Computed values

Q: What does HSE give for Al on C's site next to a vacancy of C in C [Fd-3m] (charge -1, spin 1, about D3d symmetry, nucleus: C with 4 C at 1.52 to 1.55 Å, 1.52 Å from the atom with the most spin, mean of 6 alike)?
A: The A_iso(¹³C) is -4.53 MHz, the anisotropic ¹³C HFC A_aniso (A∥ = A_iso + 2A_aniso) is 0.42 MHz, the net unpaired spin inside the atomic Voronoi polyhedron is -0.002 electrons, the integrated s spin density inside the atomic PAW sphere is -0.001 electrons and the PAW-sphere p spin population of the atom is -0.004 electrons.

Task: estimate the r²SCAN on HSE06 geometries result for Pt on Si's site in 4H-SiC [P63mc] (4H polytype, charge -1, spin 3/2, on the hexagonal site of Si, about C3v symmetry, nucleus: C with 4 Si at 1.87 to 1.90 Å, 4.8 Å from the atom with the most spin, mean of 3 alike) (remark: in a test radical the isotropic part was over 25% off the all-electron value).
Answer: A_iso(¹³C) 4.37 MHz and anisotropic ¹³C HFC A_aniso (A∥ = A_iso + 2A_aniso) 0.64 MHz